DFT results

Within DFT (r2SCAN), ReRh₂Pt₂ (space group No. 139) is found to have a nearest-neighbour Re–Rh distance of 2.66 Å and a Pt–Pt nearest-neighbor distance of 2.72 Å. Within r2SCAN+rVV10, Y₂SbTe (space group No. 123) is found to have a nearest-neighbour Y–Sb distance of 3.08 Å and a nearest-neighbour Y–Te distance of 3.08 Å.